DFT results

Formula	Space group	Functional	N(E$_{F}$) [per eV per atom]
nickeline (nickel monoarsenide)	-	r2SCAN	0.46
HoNiSn	P-62m	r2SCAN	0.35
Ca5PdZn4	P4/mmm	r2SCAN	0.50
NbNi4Pd	F-43m	r2SCAN	0.51
La$_{2}$NiCu$_{5}$	Cmcm, orthorhombic	r2SCAN	0.51
La$_{3}$Ag$_{4}$Si$_{4}$	Immm, orthorhombic	r2SCAN	0.28
BaAu$_{2}$GaAl	I-4m2, tetragonal	r2SCAN	0.54
Mn$_{5}$Fe$_{5}$Si$_{6}$	Amm2, orthorhombic	r2SCAN	0.49
Y$_{3}$Cu$_{2}$Al	P4/mmm, tetragonal	r2SCAN	0.61
LaPdCuGa$_{2}$	I-4m2, tetragonal	r2SCAN	0.85
BaAg$_{4}$In	F-43m, cubic	r2SCAN	0.44
epsilon-Cu3Sn	Pmmn	r2SCAN	0.26
SrNi$_{5}$P$_{2}$	Immm, orthorhombic	r2SCAN	0.67
Y$_{3}$Mg$_{3}$Ag$_{2}$	P-62m, hexagonal	r2SCAN	0.91
Sc$_{3}$RuRh$_{2}$	P4/mmm, tetragonal	r2SCAN	0.38
Y$_{2}$Rh$_{2}$Ag	P4/mbm, tetragonal	r2SCAN	0.52
Ti$_{5}$Bi$_{2}$As$_{2}$	Cmce, orthorhombic	r2SCAN	0.63
Zr$_{5}$Si$_{2}$Te	I4/mcm, tetragonal	r2SCAN	0.65
Mg$_{4}$ZrNb$_{3}$N$_{8}$	R-3m, rhombohedral	r2SCAN	0.26
RhGe	Pnma	r2SCAN	0.46
BaCaZn$_{4}$	Immm, orthorhombic	r2SCAN	0.62
MgFe$_{2}$Pd$_{8}$	C2/m, monoclinic	r2SCAN	0.53
CuAg$_{2}$Au$_{8}$	C2/m, monoclinic	r2SCAN	0.28
Ba$_{2}$InTeS$_{5}$	Cmc2$_{1}$, orthorhombic	r²SCAN+rVV10	0.068